Calculated properties

Crystal & Space group & System & Method & Remark & Electron density-of-states effective mass (HSE06) [m_e] \\
\hline
monoclinic LaTaO4 & P21/c & - & HSE06 with spin-orbit coupling where it matters, at 300 K & - & 2.69 \\
Ga3BN4 & Cm & - & HSE06 with spin-orbit coupling where it matters, at 300 K & - & 0.30 \\
AsO$_8$Pr$_2$V & I$\bar{4}$m2 & - & HSE06 with spin-orbit coupling where it matters, at 300 K & without spin-orbit coupling & 1.76 \\
BaNb$_2$O$_6$ & Pmma & - & HSE06 with spin-orbit coupling where it matters, at 300 K & - & 1.98 \\
B2 MgO & - & - & HSE06 with spin-orbit coupling where it matters, at 300 K & - & 0.30 \\
Lu3SbO7 & Cmcm & - & HSE06 with spin-orbit coupling where it matters, at 300 K & - & 0.43 \\
AlO$_6$Y$_3$ & Cmc2$_1$ & - & HSE06 with spin-orbit coupling where it matters, at 300 K & - & 0.56 \\
ordered Sn$_{0.75}$Ge$_{0.25}$O$_2$ & Immm & - & HSE06 with spin-orbit coupling where it matters, at 300 K & - & 0.24 \\
InO$_3$Pr perovskite & - & - & HSE06 with spin-orbit coupling where it matters, at 300 K & without spin-orbit coupling & 0.39 \\
Zn2Sn3O8 & P63mc & - & HSE06 with spin-orbit coupling where it matters, at 300 K & - & 0.27 \\
AlAsO$_3$ & R$\bar{3}$ & - & HSE06 with spin-orbit coupling where it matters, at 300 K & - & 4.88 \\
O$_4$ScV & Cmcm & - & HSE06 with spin-orbit coupling where it matters, at 300 K & - & 1.19 \\
Ruddlesden–Popper O$_7$Sr$_3$Ti$_2$ & - & - & HSE06 with spin-orbit coupling where it matters, at 300 K & - & 1.41 \\
Cd$_2$O$_3$Zn & Cmc2$_1$ & carriers: electrons & HSE06 with spin-orbit coupling where it matters, at 300 K & - & 0.19 \\
BaO$_5$Sn$_2$ & Cmce & - & HSE06 with spin-orbit coupling where it matters, at 300 K & - & 0.30 \\
Ag$_2$GeMgO$_4$ & I$\bar{4}$ & - & HSE06 with spin-orbit coupling where it matters, at 300 K & - & 0.34 \\
orthorhombic O$_3$PbZr & - & - & HSE06 with spin-orbit coupling where it matters, at 300 K & - & 0.44 \\
wurtsalt N$_2$ZnZr & - & carriers: electrons & HSE06 with spin-orbit coupling where it matters, at 300 K & - & 6.60 \\
In$_2$O$_6$SnZn & R3 & - & HSE06 with spin-orbit coupling where it matters, at 300 K & - & 0.22 \\
orthorhombic Ba$_2$In$_2$O$_5$ & - & - & HSE06 with spin-orbit coupling where it matters, at 300 K & - & 0.29 \\
calcite-type BInO$_3$ & - & - & HSE06 with spin-orbit coupling where it matters, at 300 K & - & 0.46 \\
CaGaO(BO3) & Ccc2 & - & HSE06 with spin-orbit coupling where it matters, at 300 K & - & 0.51 \\
O$_3$PaTl & Pm$\bar{3}$m & - & HSE06 with spin-orbit coupling where it matters, at 300 K & - & 2.82 \\
Ag$_2$BeSiTe$_4$ & I$\bar{4}$ & carriers: electrons & HSE06 with spin-orbit coupling where it matters, at 300 K & - & 0.58 \\